First-principles data

Calculations on AuScGe in P-62m with r²SCAN yield an interband ε2 (0.5 eV) of 20, an interband ε2 (0.75 eV) of 24, an interband ε2 (1 eV) of 33, an interband ε2 (1.25 eV) of 31, an interband ε2 (1.5 eV) of 24 and an interband ε2 (2 eV) of 20. With r²SCAN, we obtain for Zn4Sr3Ge4 in Immm an interband ε2 (3 eV) of 21 and an interband ε2 (5 eV) of 5.5. With r²SCAN, we obtain for SrAlSi in P63/mmc an interband ε2 (0.5 eV) of 2.7, an interband ε2 (0.75 eV) of 3.0, an interband ε2 (1 eV) of 17, an interband ε2 (1.25 eV) of 8.5, an interband ε2 (1.5 eV) of 5.7 and an interband ε2 (2 eV) of 5.3. With r²SCAN, we obtain for Ag3Ni2Sc3 in P-62m an interband ε2 (3 eV) of 12 and an interband ε2 (5 eV) of 6.3. With r2SCAN+rVV10, we obtain for SnNi5S2 in I4/mmm an interband ε2 (0.5 eV) of 55, an interband ε2 (0.75 eV) of 28, an interband ε2 (1 eV) of 28, an interband ε2 (1.25 eV) of 40, an interband ε2 (1.5 eV) of 25 and an interband ε2 (2 eV) of 19. Calculations on AuCuNbTi in P4mm with r²SCAN yield an interband ε2 (3 eV) of 16 and an interband ε2 (5 eV) of 8.6. Calculations on AgMgCa in C2/m with r²SCAN yield an interband ε2 (0.5 eV) of 89, an interband ε2 (0.75 eV) of 44, an interband ε2 (1 eV) of 29, an interband ε2 (1.25 eV) of 25, an interband ε2 (1.5 eV) of 15 and an interband ε2 (2 eV) of 8.0. Calculations on Ga2CoTi2 in I4_1/amd with r²SCAN yield an interband ε2 (3 eV) of 19 and an interband ε2 (5 eV) of 8.9. With r²SCAN, we obtain for MoNiB2 in P21/m an interband ε2 (3 eV) of 21 and an interband ε2 (5 eV) of 11. Calculations on Rh2TiMg in Fm-3m with r²SCAN yield an interband ε2 (3 eV) of 15 and an interband ε2 (5 eV) of 9.2. Calculations on PtRhMg4La2 in Amm2 with r²SCAN yield an interband ε2 (3 eV) of 10 and an interband ε2 (5 eV) of 4.9. Calculations on ordered ScSb0.75As0.25 in Cmmm with r²SCAN yield an interband ε2 (0.5 eV) of 6.0, an interband ε2 (0.75 eV) of 3.9, an interband ε2 (1 eV) of 14, an interband ε2 (1.25 eV) of 17, an interband ε2 (1.5 eV) of 17 and an interband ε2 (2 eV) of 14.